Calculated properties

Q: What does r²SCAN give for L21 Co$_{2}$TiAl?
A: The rms displacement along one axis at 298 K (Co) is 0.061 Å, the rms displacement along one axis at 298 K (Ti) is 0.057 Å and the rms displacement along one axis at 298 K (Al) is 0.063 Å.

Task: estimate the r²SCAN+rVV10 result for Sr2MgBiSb in Cmc21.
Answer: rms displacement along one axis at 298 K (Sr) 0.125 Å, rms displacement along one axis at 298 K (Mg) 0.120 Å, rms displacement along one axis at 298 K (Bi) 0.105 Å and rms displacement along one axis at 298 K (Sb) 0.119 Å

Q: What does r²SCAN+rVV10 give for rhombohedral Cs1 Dy1 S2 in R$\bar{3}$m?
A: The rms displacement along one axis at 298 K (Cs) is 0.124 Å, the rms displacement along one axis at 298 K (Dy) is 0.086 Å and the rms displacement along one axis at 298 K (S) is 0.092 Å.

Q: What does r²SCAN+rVV10 give for SrCa3Se4 in Cmmm?
A: The rms displacement along one axis at 298 K (Sr) is 0.090 Å, the rms displacement along one axis at 298 K (Ca) is 0.096 Å and the rms displacement along one axis at 298 K (Se) is 0.091 Å.

Task: estimate the r²SCAN result for La2ScCrS6 in P21/c.
Answer: rms displacement along one axis at 298 K (La) 0.093 Å, rms displacement along one axis at 298 K (Sc) 0.084 Å, rms displacement along one axis at 298 K (Cr) 0.076 Å and rms displacement along one axis at 298 K (S) 0.091 Å

Task: estimate the r²SCAN result for tetragonal Ge1 N4 Si1 Zn2 in I$\bar{4}$2m.
Answer: rms displacement along one axis at 298 K (Zn) 0.067 Å, rms displacement along one axis at 298 K (Ge) 0.054 Å, rms displacement along one axis at 298 K (Si) 0.054 Å and rms displacement along one axis at 298 K (N) 0.061 Å

Task: estimate the r²SCAN result for orthorhombic Ru4 Si3 in Pnma.
Answer: rms displacement along one axis at 298 K (Ru) 0.060 Å and rms displacement along one axis at 298 K (Si) 0.072 Å

Task: estimate the r²SCAN result for tetragonal P1 S4 Sm1 in I4$_{1}$/acd.
Answer: rms displacement along one axis at 298 K (Sm) 0.098 Å, rms displacement along one axis at 298 K (P) 0.094 Å and rms displacement along one axis at 298 K (S) 0.112 Å